Calculations on the reaction Al(CH3)2Cl* → Al(CH3)Cl* + CH3* on Al-terminated RuAl(100) precovered with 2.5 acac per nm² (1.61 nm² cell, acac: acetylacetonate) with harmonic transition-state theory on rev-vdW-DF2 (remark: this method missed its lab check on clean surfaces' barriers; the saddle has no imaginary mode on a rigid slab; may be too fast, as any rise to the separated fragments isn't counted) yield a log10 of the rate constant of the forward reaction in s⁻¹ at 200 °C of 0.6, a log10 of the rate constant of the forward reaction in s⁻¹ at 300 °C of 2.6 and a log10 of the rate constant of the forward reaction in s⁻¹ at 400 °C of 3.9.
Calculations on the reaction SiIOCH(CH2N(CH3)2)(CH3)* → SiOCH(CH2N(CH3)2)(CH3)* + I* on Ni/Si-terminated NiSi(010) (axes b < a < c) with harmonic transition-state theory on rev-vdW-DF2 (remark: this method missed its lab check on barriers) yield a log10 of the rate constant of the forward reaction in s⁻¹ at 200 °C of 10.2, a log10 of the rate constant of the forward reaction in s⁻¹ at 300 °C of 10.7, a log10 of the rate constant of the forward reaction in s⁻¹ at 400 °C of 11.0 and a log10 of the backward rate constant in site⁻¹ s⁻¹ at 300 °C and unit coverages of 8.7.
Calculations on the elementary step H$_{2}$O* → OH* + H* on CO-covered Ru(0001) with 9.8 preadsorbed CO per nm² (lateral cell area: 1.02 nm²) with harmonic transition-state theory on r²SCAN+rVV10//rev-vdW-DF2 (remark: the same calculation in rev-vdW-DF2 missed its lab check on clean surfaces' barriers) yield a log10 of the rate constant of the forward reaction in s⁻¹ at 200 °C of -0.5, a log10 of the rate constant of the forward reaction in s⁻¹ at 300 °C of 1.9, a log10 of the rate constant of the forward reaction in s⁻¹ at 400 °C of 3.6 and a log10 of the backward rate constant in site⁻¹ s⁻¹ at 300 °C and unit coverages of 0.4.
Calculations on the fragmentation Ta(NH$_{3}$)Br$_{5}$(a) → TaBr$_{5}$(a) + NH$_{3}$(a) on (10$\bar{1}$1)-oriented ε-TaN with nitrogen termination with harmonic transition-state theory on rev-vdW-DF2 (remark: this method missed its lab check on barriers; the path may rise further; only an estimate, as no saddle converged; a reactant or product has no intact minimum; further bonds break past the saddle) yield a log10 of the rate constant of the forward reaction in s⁻¹ at 200 °C of 10.1, a log10 of the rate constant of the forward reaction in s⁻¹ at 300 °C of 10.6 and a log10 of the rate constant of the forward reaction in s⁻¹ at 400 °C of 10.9.
With harmonic transition-state theory on RPBE//rev-vdW-DF2, we obtain for the reaction Al(C2H5)3Cl* → Al(C2H5)3* + Cl* on Al/Cu-terminated θ-CuAl2(101) (remark: only an estimate, as no saddle converged) a log10 of the rate constant of the forward reaction in s⁻¹ at 200 °C of 9.8, a log10 of the rate constant of the forward reaction in s⁻¹ at 300 °C of 10.3, a log10 of the rate constant of the forward reaction in s⁻¹ at 400 °C of 10.6 and a log10 of the backward rate constant in site⁻¹ s⁻¹ at 300 °C and unit coverages of 9.2.
Calculations on the reaction SiH3CH3* → SiH2CH3* + H* on Si-terminated tetragonal MoSi2(112) precovered with 3.6 (Cp) per nm² (1.65 nm² cell) with harmonic transition-state theory on RPBE//rev-vdW-DF2 (remark: the layer rearranges into a higher form than its reference, and a lower one may exist; the search may have missed a lower arrangement of the layer; the reactant is unbound in this method, so this means little) yield a log10 of the rate constant of the forward reaction in s⁻¹ at 200 °C of -5.7, a log10 of the rate constant of the forward reaction in s⁻¹ at 300 °C of -2.7 and a log10 of the rate constant of the forward reaction in s⁻¹ at 400 °C of -0.7.
With harmonic transition-state theory on optB88-vdW//rev-vdW-DF2, we obtain for the elementary step MoOCl$_{4}$* → MoOCl$_{3}$* + Cl* on B-covered Mo(321) with 16.2 preadsorbed B atoms per nm² (lateral cell area: 1.11 nm²) (remark: the same calculation in rev-vdW-DF2 missed its lab check on clean surfaces' barriers; it may split as it lands; the search may have missed a lower arrangement of the layer; may be too fast, as any rise to the separated fragments isn't counted) a log10 of the rate constant of the forward reaction in s⁻¹ at 200 °C of 12.5, a log10 of the rate constant of the forward reaction in s⁻¹ at 300 °C of 12.5 and a log10 of the rate constant of the forward reaction in s⁻¹ at 400 °C of 12.5.
With harmonic transition-state theory on optB88-vdW//rev-vdW-DF2, we obtain for the reaction Rh(acac)(cod)* → Rh(cod)* + acac* on Rh(111) precovered with 2.5 CH3 per nm² (1.57 nm² cell, acac: acetylacetonate, cod: 1,5-cyclooctadiene) (remark: the same calculation in rev-vdW-DF2 missed its lab check on clean surfaces' barriers; the layer rearranges into a higher form than its reference, and a lower one may exist; the search may have missed a lower arrangement of the layer; DFT didn't follow the whole path; may be too fast, as any rise to the separated fragments isn't counted) a log10 of the rate constant of the forward reaction in s⁻¹ at 200 °C of 7.9, a log10 of the rate constant of the forward reaction in s⁻¹ at 300 °C of 8.9 and a log10 of the rate constant of the forward reaction in s⁻¹ at 400 °C of 9.6.
With harmonic transition-state theory on optB88-vdW//rev-vdW-DF2, we obtain for the reaction Ir(C2H4)2(acac)* + O* → Ir(C2H4)2* + CH3C(O)2CHC(CH3)O* on Ir(111) precovered with 7.4 O per nm² (1.61 nm² cell, acac: acetylacetonate) (remark: the same calculation in rev-vdW-DF2 missed its lab check on clean surfaces' barriers; only an estimate, as no saddle converged; may be too fast, as any rise to the separated fragments isn't counted) a log10 k$_{fwd}$ (s⁻¹ per site, unit coverages) at 200 °C of -8.7, a log10 k$_{fwd}$ (s⁻¹ per site, unit coverages) at 300 °C of -4.5 and a log10 k$_{fwd}$ (s⁻¹ per site, unit coverages) at 400 °C of -1.5.
With harmonic transition-state theory on rev-vdW-DF2, we obtain for AlHI* → AlH* + I* over the clean Al-terminated D023-ZrAl$_{3}$(110) surface (remark: this method missed its lab check on barriers) a log10 of the rate constant of the forward reaction in s⁻¹ at 200 °C of 12.4, a log10 of the rate constant of the forward reaction in s⁻¹ at 300 °C of 12.5, a log10 of the rate constant of the forward reaction in s⁻¹ at 400 °C of 12.6 and a log10 of the backward rate constant in site⁻¹ s⁻¹ at 300 °C and unit coverages of 10.7.
Calculations on the reaction Al(N(CH3)2)(EtCp)* → Al(N(CH3)2)* + (EtCp)* on Al-terminated Ni2Al3(10-11) with harmonic transition-state theory on r²SCAN+rVV10//rev-vdW-DF2 (remark: the same calculation in rev-vdW-DF2 missed its lab check on barriers) yield a log10 of the rate constant of the forward reaction in s⁻¹ at 200 °C of 7.7, a log10 of the rate constant of the forward reaction in s⁻¹ at 300 °C of 8.5, a log10 of the rate constant of the forward reaction in s⁻¹ at 400 °C of 9.1 and a log10 of the backward rate constant in site⁻¹ s⁻¹ at 300 °C and unit coverages of 6.4.
With harmonic transition-state theory on optB88-vdW//rev-vdW-DF2, we obtain for SiBrN(CH$_{3}$)$_{2}$* → SiN(CH$_{3}$)$_{2}$* + Br* on Si-terminated HfSi(210) (b < c < a) (remark: the same calculation in rev-vdW-DF2 missed its lab check on barriers) a log10 of the rate constant of the forward reaction in s⁻¹ at 200 °C of 12.5, a log10 of the rate constant of the forward reaction in s⁻¹ at 300 °C of 12.6, a log10 of the rate constant of the forward reaction in s⁻¹ at 400 °C of 12.6 and a log10 of the backward rate constant in site⁻¹ s⁻¹ at 300 °C and unit coverages of 9.6.
With harmonic transition-state theory on rev-vdW-DF2, we obtain for the reaction Ni(Me-amd)2* → Ni(Me-amd)* + Me-amd* on Al/Ni-terminated NiAl(110) precovered with 12.2 Al per nm² (1.64 nm² cell, Me-amd: N,N'-dimethylacetamidinate) (remark: this method missed its lab check on clean surfaces' barriers; the surface itself rearranges; an adsorbed state may be short-lived; the barrier may be far too high, as the top wasn't joined to the reactant; no saddle, as the path falls straight to the products; may be too fast, as any rise to the separated fragments isn't counted; further bonds break past the saddle) a log10 of the rate constant of the forward reaction in s⁻¹ at 200 °C of 3.1, a log10 of the rate constant of the forward reaction in s⁻¹ at 300 °C of 4.4 and a log10 of the rate constant of the forward reaction in s⁻¹ at 400 °C of 5.3.
With harmonic transition-state theory on r²SCAN+rVV10//rev-vdW-DF2, we obtain for the reaction SiH2F* → SiHF* + H* on Co/Si-terminated CoSi2(110) (remark: the same calculation in rev-vdW-DF2 missed its lab check on barriers) a log10 of the rate constant of the forward reaction in s⁻¹ at 200 °C of 12.0, a log10 of the rate constant of the forward reaction in s⁻¹ at 300 °C of 12.2, a log10 of the rate constant of the forward reaction in s⁻¹ at 400 °C of 12.4 and a log10 of the backward rate constant in site⁻¹ s⁻¹ at 300 °C and unit coverages of 12.0.
Calculations on the reaction TiCpCl2* → TiCpCl* + Cl* on Si/Ti-terminated C54-TiSi2(131) (axes a < b < c) with harmonic transition-state theory on RPBE//rev-vdW-DF2 yield a log10 of the rate constant of the forward reaction in s⁻¹ at 200 °C of 7.3, a log10 of the rate constant of the forward reaction in s⁻¹ at 300 °C of 8.3, a log10 of the rate constant of the forward reaction in s⁻¹ at 400 °C of 9.0 and a log10 of the backward rate constant in site⁻¹ s⁻¹ at 300 °C and unit coverages of 5.3.
With harmonic transition-state theory on RPBE//rev-vdW-DF2, we obtain for the reaction Al(CH3CH(CH2)CH3)* → Al* + CH3CH(CH2)CH3* on Al/Cu-terminated η2-CuAl(001) (axes b < c < a) (remark: the barrier may be too low, as DFT didn't follow the whole path) a log10 of the rate constant of the forward reaction in s⁻¹ at 200 °C of 6.0, a log10 of the rate constant of the forward reaction in s⁻¹ at 300 °C of 7.1, a log10 of the rate constant of the forward reaction in s⁻¹ at 400 °C of 7.9 and a log10 of the backward rate constant in site⁻¹ s⁻¹ at 300 °C and unit coverages of 7.4.